DFT results

Ga2Si2O7 (space group P21/c), (100) slab by band alignment in G0W0 (on r2SCAN's bands) -> G0W0 ionization potential 10.87 eV, E_vac − E_CBM (G0W0, most stable face) 3.72 eV
intermetallic Zr2Pd (space group I4/mcm), neutral Pd vacancy defect by r²SCAN -> vacancy-induced change in total magnetic moment 0.00 μ_B
Y15FeO16(O2)8 (space group Cm), (120) surface by r²SCAN -> E_surf 0.93 J m⁻²
SbSe2 (space group C2/m), (001) slab by DD-RSH-CAM, as a correction to r2SCAN+rVV10 -> E_vac − E_VBM (DD-RSH-CAM) 4.76 eV, DD-RSH-CAM electron affinity 3.90 eV